First-principles data

According to RPBE//rev-vdW-DF2, the reaction TiCpCl3* → TiCpCl2* + Cl* on Si-terminated C54-TiSi2(111) precovered with 3.3 (Cp) per nm² (surface cell area 1.82 nm²) (remark: only an estimate, as no saddle converged; the reactant is unbound in this method, so this means little) has an activation energy from the adsorbed reactant of 0.54 eV. At the r2SCAN level, a Ga atom (bonded to 5 O at 1.82 to 1.99 Å) in amorphous In-Ga-Zn oxide (In:Ga:Zn = 1:4:1) (defect-free, quenched sample 5) (remark: such values missed their lab check; a learned potential made the glass; the sign means little, as η is near 1) shows a C_Q (e²qQ/h) of ⁷¹Ga of 16.5 MHz and a quadrupole asymmetry parameter η of 0.98.